Task: estimate the r²SCAN+rVV10//rev-vdW-DF2 result for the reaction MoCl4* + SiH3* → MoCl3* + SiH3Cl* on Si-terminated hexagonal MoSi2(10-11) (remark: this method puts whole depositions too far uphill; the surface itself rearranges).
Answer: reaction energy for separately adsorbed reactants and products 0.20 eV

Task: estimate the DFT (LDA) result for wz-ZnO with a cation-site Ca concentration of 8.33% ((0001)-oriented film at -2% biaxial strain, single Zn₄₄Ca₄O₄₈ special quasirandom structure) (remark: not checked against measurements).
Answer: ε_⊥^S (static, E ⊥ c) 8.78 and low-frequency dielectric constant for E ∥ c, clamped cell 9.50

Q: What does ωB97M-V//ωB97X-D3(BJ) give for the gas-phase ion-pair formation e⁻ + Lu(OH)2 → Lu(OH)⁺ + OH⁻ + e⁻ (remark: not checked against measurements)?
A: The thermochemical threshold at 0 K is 9.42 eV.

Q: What does r²SCAN+rVV10 give for a free-standing (110) slab of tetragonal (P42/nmc) Hf₀.₅Zr₀.₅O₂ with 8 cation layers (2 O replaced (2 F for each) per 26 Å² surface cell per side, layer-by-layer Hf/Zr ordering, indices of the 3.6 × 3.6 × 5.2 Å bulk cell) (remark: not checked against measurements; it may have no barrier to the lower form; only metastable)?
A: The mean cation q_Bader (cation layer 7 from the higher-E_vac face) is 2.68 e and the mean cation q_Bader (cation layer 8 from the higher-E_vac face) is 2.77 e.

Task: estimate the HSE06 on r²SCAN geometries result for a Zn atom (neighbours O at 1.89, 1.90, 1.95 and 2.34 Å; nearest metal Zn at 3.05 Å; 4.89 Å from the defect) at an O vacancy (charge +1; the missing O was bonded to 2 Ga and 2 Zn; nearest metals Zn at 1.9 Å, Ga at 2.0 Å, Ga at 2.5 Å, Zn at 2.6 Å and Zn at 3.1 Å) in gallium zinc oxide (amorphous, 1 Ga per 1 Zn) (remark: not checked against measurements; a learned potential made the glass; the isotropic part lacks core polarization; this form is never the stable one in HSE06).
Answer: isotropic HFCC of ⁶⁷Zn 12.3 MHz, ⁶⁷Zn hyperfine principal value (smallest in magnitude) 11.7 MHz, principal ⁶⁷Zn HFCC (middle in magnitude) 11.9 MHz and principal value of A(⁶⁷Zn) with the largest magnitude 13.4 MHz

Task: estimate the DFT (r2SCAN) result for substitutional Y_Hf in a Mo(110)/m-HfO₂(010)/Mo(110) stack with 5.6 excess O atoms per nm² (site in the monoclinic-phase HfO₂ film with 7 O bonds, 3.0 Å from the electrode's outermost plane at interface 1, 9.4×10¹³ cm⁻²) (remark: one site in one model; includes another atom's leaving its site).
Answer: number of electrons transferred from the defect to the electrode (Bader) -0.46, nearest-neighbor distance of the Y atom, to O 2.16 Å and Bader charge on Y 2.19 e

Q: What does r²SCAN+rVV10 give for the reaction 2 As (top layer) → As2(g) + a dimer vacancy (desorption of a group V dimer) at the two atoms of one dimer (bare As and bare As) on clean InAs(001)-c(4×4)β surface (central dimer of the block, 1.48 nm² surface cell) (remark: for the first to leave a perfect terrace)?
A: The ΔZPE of reaction (to separated products) is -0.03 eV.

Task: estimate the RPBE//r²SCAN+rVV10 result for the reaction Si(nBu)(OH)3 → Si(nBu)(OH)2* + OH* (Si(nBu)(OH)3 = butyltrihydroxysilane) on bare Cu(111) (0.88 nm² cell) (remark: not checked against measurements).
Answer: ΔE, separated reactants → adsorbed products, annealed surface 1.86 eV

Q: What does r²SCAN+rVV10//rev-vdW-DF2 give for the balanced reaction Mo(CH₂CHCH₂)₄(g) + 6 HCHO(g) ⟶ Mo(s) + 10 H₂(g) + 6 CO(g) + 6 C₂H₂(g) (remark: this method missed its lab check, putting depositions too far uphill)?
A: The reaction energy (electronic) is 17.38 eV, the reaction free energy at 200 °C with each gas at 1 bar is 4.78 eV, the reaction free energy at 300 °C with each gas at 1 bar is 2.64 eV and the reaction free energy at 400 °C with each gas at 1 bar is 0.48 eV.

Q: What does ωB97M-V/SMD//B3LYP-D4 give for the aqueous cleavage of the Ge-Si bond of Ge(SiH3)2F-SiH3 (a cluster model of SiGe) by OH⁻ (3 further explicit waters, etchant at 1 mol/L, associative path) (remark: this method missed its lab check; ωB97M-V's barriers for Ge and SiGe are far above those from measured etch rates)?
A: The gas-phase electronic energy term in the Gibbs free energy barrier ΔG‡ at 25 °C is 97.0 kJ/mol, the continuum solvation contribution to ΔG‡ at 25 °C is 27.2 kJ/mol, the ΔZPE term of the free-energy barrier ΔG‡ at 25 °C is -2.4 kJ/mol, the thermal enthalpy correction to ΔG‡ (excluding ZPE) at 25 °C is -3.4 kJ/mol and the entropic contribution (−TΔS‡) to the Gibbs free energy of activation at 25 °C is 7.3 kJ/mol.

Q: What does RPBE give for the coincidence interface of Si-terminated CoSi2(111) with N-terminated WC-type TaN(0001) (7:12 supercell match, relative rotation 10.9°, with the strain (-2.2% and -2.2%) applied to TaN) (remark: the same calculation in r2SCAN missed its lab check; an idealized interface; a lower structure may exist; the clean interface may be only metastable; the parted face is only metastable)?
A: The adhesion energy is 2.13 J m-2 and the work of separation for a clean split at the interface, with no atoms transferred between the faces is 2.13 J m-2.

Task: estimate the r²SCAN+rVV10 with HSE06 band edges result for Gd_Mo in 2H-MoS₂ in P6₃/mmc (remark: not converged with the cell's size; the carriers may be the host's own; this method missed its lab check; 4f levels left out).
Answer: (1−/0) charge transition level above the VBM 0.17 eV, (1−/0) charge transition level below the CBM 1.31 eV, (2−/1−) charge transition level above the VBM 0.91 eV and (2−/1−) charge transition level below the CBM 0.57 eV

Q: What does r²SCAN ΔSCF on r²SCAN+rVV10 geometries give for a Cl atom (bonded to Hf of the surface) of reacted SOCl2 (split into ClOS (on Hf and O) and Cl (on Hf)) on hydroxylated monoclinic HfO2(-111), with 2.3 terminal OH and 2.3 bridging OH per nm² (coverage 0.76 per nm²) (remark: not checked against measurements; other products may be lower)?
A: The Cl 2p3/2 core-electron binding energy shift (ΔCEBE) relative to Cl bound to S in an isolated SOCl₂ molecule is -3.23 eV, the initial-state part of BE(Cl 2p3/2) − BE(2p3/2 of S-bonded Cl in SOCl₂ gas) is -2.24 eV and the final-state effect on the Cl 2p3/2 core-electron binding energy shift from Cl bonded to S in gaseous SOCl₂ is -0.99 eV.

Q: What does r²SCAN+rVV10 give for bis(ethylcyclopentadienyl)ruthenium adsorbed on a full inhibitor layer of 1,3-diisopropylimidazol-2-ylidene (bound by IiPr + H* → C9H17N2*; 0.7 per nm²) on methylated amorphous SiO2 (a model of SiOCH), with 2.8 Si-CH3 and 1.4 OH per nm² (1.45 nm² cell) (remark: not checked against measurements; one patch of a glass that a learned potential made; the slab may have a lower form)?
A: The adsorption energy for molecular (undissociated) adsorption, negative if favourable is -0.85 eV.

Task: estimate the r²SCAN-D4//ωB97X-D3(BJ) result for gaseous AlEt2 (name: diethylaluminium) (remark: not checked against measurements).
Answer: vertical ionization energy 6.90 eV, EA_vert 0.55 eV, adiabatic EA 0.84 eV and VDE (anion) 1.04 eV

Q: What does CCSD(T)//ωB97X-D3(BJ) give for the RuClBr + Cl channel of gas-phase RuCl₂Br dissociation (remark: not checked against measurements)?
A: The bond dissociation energy (BDE) at 0 K is 2.44 eV.